Computed values

1. KOsF6 [R-3]: HSE06 calculated electronic band gap 3.63 eV
2. Co4Ti3Al [Im-3m], in the Co4Ti3Fe lattice: r²SCAN+rVV10 magnetic moment per atom 0.36 Bohr magnetons per atom
3. La2NiPdMn2Ge4 [C222]: PBEsol average volume per atom 18.1 Å³/atom
4. BaGaAlS4 [P4/nbm]: PET-MAD-S 1.6 (machine-learned potential) elastic tensor component C44 17.96 GPa, νH 0.258, longitudinal sound velocity vl (polycrystalline) 4.269 km s⁻¹, polycrystalline transverse sound velocity 2.438 km s⁻¹, Debye temperature ΘD from the average sound velocity 272.1 K